Calculations on bct Si (I4/mmm) (+1.5% uniaxial strain along [001]) with SCAN0 (remark: doubtful) yield a computed minimum direct band gap of 1.482 eV. Experiment gives unstrained Si (phase not stated) a smallest direct gap of 3.4 eV (4.2 K, at Γ point). Calculations on K2HgSiSe4 (I-42m) with r²SCAN+SOC yield a computed minimum direct band gap of 2.271 eV.